At the HSE06@PBE level, MgAg2SiS4 (I-4) (+3% biaxial strain in the (001) plane) shows a calculated bandgap of 2.85 eV. At the rev-vdW-DF2 level, PbSiCSn (R3m) shows an enthalpy of formation of 0.44 eV/atom.